Within MACE-MPA-0 (machine-learned potential), neutral v_{Mn} (14-fold site) in Mn₆BGe₂ (P-62m, hexagonal) (27-atom supercell, elemental reference states) is found to have a ΔE_f of 1.8 eV. Within r²SCAN-L, neutral Oᵢ in AgF₃ (Im-3, cubic) (supercell of 32 atoms) is found to have an electronic density of states near the Fermi level (within about 0.4 eV) of 0.312 states/eV per atom.